The Cu-C pair (Cu on Mo's site and interstitial C) in cubic molybdenum (Mo) (Im-3m, cubic) (supercell with 108 lattice sites) was studied in PBEsol on rescaled r2SCAN geometries (remark: not checked against measurements; the interaction reaches far, so further shells and periodic images may matter; only an order of magnitude, with no vibrational entropy), where its equilibrium log₁₀[c_pair/(c1 c2)] in dilute solution at 100 °C (c1 and c2 for unpaired atoms, all concentrations per host atom) equals 11.2 and its equilibrium log₁₀[c_pair/(c1 c2)] in dilute solution at 400 °C (c1 and c2 for unpaired atoms, all concentrations per host atom) equals 6.3.